Simulation summary

With DFT-r2SCAN, we obtain for niobium tungsten boride (Nb3WB4) [Pm] a calculated band gap of 0.00 eV. With DFT-HSE06, we obtain for RbMnP3O9 [R3] a calculated band gap of 5.29 eV. With DFT-r2SCAN, we obtain for Mg2Ag2Ga3 [C2/m] a calculated band gap of 0.00 eV. With DFT-HSE06, we obtain for Cs3Zr7BCl20 [R-3c] a calculated band gap of 1.91 eV. Calculations on rubidium rhenium phosphide (Rb6ReP4) [P63mc] with DFT-HSE06 yield a calculated band gap of 0.00 eV. Calculations on AgPu(SO4)2 [C2/m] with DFT-HSE06 yield a calculated band gap of 3.72 eV. With DFT-HSE06, we obtain for strontium cobalt titanium oxide (Sr4CoTiO8) [Cmmm] a calculated band gap of 2.69 eV. With DFT-HSE06, we obtain for intermetallic TaCr4Ga [F-43m] a calculated band gap of 0.00 eV. With DFT-HSE06, we obtain for C3H9AlO9 [R-3] a calculated band gap of 7.06 eV. Calculations on tantalum vanadium telluride (TaV3Te8) [P-6m2] with DFT-HSE06 yield a calculated band gap of 0.00 eV. With DFT-HSE06, we obtain for K6HBr3Cl2 [C2/m] a calculated band gap of 5.03 eV. With DFT-HSE06, we obtain for manganese iron fluoride (MnFeF4) [P21/c] a calculated band gap of 3.58 eV. With DFT-HSE06, we obtain for zirconium ruthenium iodide (ZrRuI6) [P31m] a calculated band gap of 2.32 eV. Calculations on Sr5Ge2Bi2 [Cmce] with r²SCAN+rVV10 yield a calculated band gap of 0.00 eV. With r²SCAN+rVV10, we obtain for potassium palladium neptunium selenide (K2Pd2NpSe4) [C2/m] a calculated band gap of 0.00 eV. Calculations on Ti2Nb4C3P3 [C2/c] with DFT-r2SCAN yield a calculated band gap of 0.00 eV. With r²SCAN+rVV10, we obtain for Sc4SiBr6 [Pbam] a calculated band gap of 0.00 eV. With DFT-HSE06, we obtain for C20H36Sn2 [P-1] a calculated band gap of 3.24 eV. With r²SCAN+rVV10, we obtain for C8H8N2S [P-1] a calculated band gap of 2.28 eV. Calculations on lithium protactinium plutonium oxide (Li2PaPuO6) [R-3] with DFT-HSE06 yield a calculated band gap of 2.89 eV. With DFT-HSE06, we obtain for lanthanum nickel rhodium antimonide (La2Ni4RhSb3) [P-4m2] a calculated band gap of 0.00 eV. Calculations on strontium nickel ruthenium phosphide (SrNiRuP2) [I-4m2] with DFT-r2SCAN yield a calculated band gap of 0.00 eV. With DFT-HSE06, we obtain for SrLuIO6 [P-31c] a calculated band gap of 4.45 eV. Calculations on PuAsN [Cmcm] with DFT-r2SCAN yield a calculated band gap of 0.00 eV.